Calculated properties

- RbUOS2 [P21/m]: r²SCAN+rVV10 maximum local spin magnetic moment μ_spin within a sphere 0.82 μB
- Cs2MnZrSe4 [Fddd]: r²SCAN+rVV10 Vzz(Cs) 4.44 ×10²¹ V/m², asymmetry parameter η of the Cs EFG tensor 0.16, Cs quadrupolar coupling constant CQ (absolute value) 0.368 MHz, highest NQR transition frequency for Cs 0.079 MHz, Vzz(Mn) -3.05 ×10²¹ V/m², asymmetry parameter η of the Mn EFG tensor 0.04
- Co3Mn3Si2 [#160]: r2SCAN ⟨q_Bader⟩(Mn) 0.41 e, ⟨q_Bader⟩(Co) -0.36 e, ⟨q_Bader⟩(Si) -0.07 e
- ScMnGa5 [P4/mmm]: r2SCAN gallium 4p occupation number per atom 2.1, mean energy of the filled gallium 4p states measured from the Fermi level -3.73 eV
- Fe2Pd8Ge [C2/m]: r2SCAN germanium 4p occupation number per atom 2.7, mean energy of the filled germanium 4p states measured from the Fermi level -4.21 eV
- Ru2Si2Zr [#139]: r2SCAN Vzz(Zr) -9.05 ×10²¹ V/m², asymmetry parameter η of the Zr EFG tensor 0.00, Zr quadrupolar coupling constant CQ (absolute value) 38.5 MHz, highest NQR transition frequency for Zr 11.6 MHz, Vzz(Ru) 5.66 ×10²¹ V/m², asymmetry parameter η of the Ru EFG tensor 0.00
- BiEu3Hf4O14 [#166]: r2SCAN site-projected magnetic moment of Eu 5.99 μB
- Ag6Ga2Zn [#12]: r2SCAN ρ × λ (worst axis) 15.0 ×10⁻¹⁶ Ω m²